First-principles data

We ran PBEsol on Ti substituting for Bi in Li2YBiTe4 (P2/m) (1 in 4) and found that its total spin moment ms of the cell is 1 μB and its highest spin magnetic moment among all atomic sites is 0.878 μB. We ran PBEsol on In3GaP2Sb2(11-20) surface (No. 160) (4.3 Å film) and found that its ionization potential is 5.11 eV.